Calculated properties

Formula & Space group & System & Functional & Calculated VBM–CBM gap [eV] & experiment \\
\hline
CuGaPt$_2$(100) surface & I4/mmm & 4.0 Å film & HISS+SOC & 0.00 & - \\
Br$_4$CuGa & C2 & - & GW (G0W0@HSE06) & 4.15 & - \\
cobalt phosphosulfide & Pmn2$_1$ & - & GW (G0W0@r2SCAN) & 1.13 & CoPS (pyrite-type derivative, tetragonal): band gap 0.4 eV (298 K) \\
Au$_3$Cu(001) surface & Pmmn & 9.8 Å film & PBEsol & 0.00 & bulk Au3Cu (ordered L1_2, Pm-3m): band gap 0 eV (metallic, no gap) \\
Ge$_2$Ni$_3$SiTi$_3$(10-10) surface & P-62m & 16.0 Å film & LDA & 0.00 & - \\
CuPt$_3$(10-10) surface & R-3m & 4.7 Å film & HSE06 & 0.00 & - \\
BaINaO$_6$Sr & F-43m & - & HSEsol & 4.75 & - \\
Ag$_4$NiSc$_5$ & - & slab model of the (110) surface, about 9 Å thick (on the ordered crystal's own axes), with Cd for the outermost Ag & HSE06 & 0.00 & - \\